compound & symmetry & method & average volume per atom [Å3/atom] \\
\hline
NaLaHfZrO6 & Cm & MACE-MPA-0 (machine-learned potential) & 13.7 \\
InAlAs2 & P3m1 & LDA & 24.9 \\
LiFeO$_{2}$ & R$\bar{3}$m & rigid-ion Morse (force field) & 8.6 \\
Ge2Sb4SeTe7 & Cm & r2SCAN+rVV10 & 30.5 \\